DFT results

| Compound | Symmetry | Case | Functional | Remark | ²⁹Si isotropic hyperfine coupling constant [MHz] | ²⁹Si dipolar hyperfine coupling T (A∥ = a$_{iso}$ + 2T) [MHz] |
|---|---|---|---|---|---|---|
| alpha-quartz silicon dioxide | P3$_2$21 | silicon-site rhenium (Re$_\text{Si}$), charge 0, spin 1/2, about C2 symmetry, nucleus: Si with 4 O at 1.61 to 1.62 Å, 3.11 Å from the atom with the most spin, mean of 2 alike | HSE06 hybrid DFT | the isotropic part lacks core polarization | -20.9 | -1.79 |
| 4H-carborundum | - | silicon-site rhenium (Re$_\text{Si}$), 4H polytype, charge 0, spin 1/2, on the hexagonal site of Si, about Cs symmetry, nucleus: Si with 4 C at 1.88 to 1.90 Å, 3.12 Å from the atom with the most spin, mean of 2 alike | DD-PBE0 on HSE06 geometries | a mean over unlike nuclei or directions; the isotropic part lacks core polarization | -10.5 | -1.37 |
| elemental silicon | - | zinc–nickel defect pair (Zn$_\text{Si}$–Ni$_\text{i}$), charge -1, spin 1/2, about Cs symmetry, nucleus: Si with 1 Ni at 2.32 Å, 3 Si at 2.33 to 2.36 Å and 1 Zn at 2.52 Å, 2.32 Å from the atom with the most spin, mean of 2 alike | HSE06 hybrid DFT | the isotropic part lacks core polarization | -30.9 | -15.6 |
| hafnium orthosilicate | I4$_1$/amd | hafnium-site copper (Cu$_\text{Hf}$), charge -1, spin 1, about C2v symmetry, nucleus: Si with 4 O at 1.61 to 1.63 Å, 2.67 Å from the atom with the most spin | HSE06 hybrid DFT | the isotropic part lacks core polarization | 10.6 | 0.67 |
| β-trisilicon tetranitride | - | silicon-site silver (Ag$_\text{Si}$), charge +1, spin 2, about Cs symmetry, nucleus: Si with 4 N at 1.71 to 1.74 Å, 4.14 Å from the atom with the most spin, mean of 2 alike | DD-PBE0 on HSE06 geometries | the ground state is unsure; the isotropic part lacks core polarization | 5.29 | -0.29 |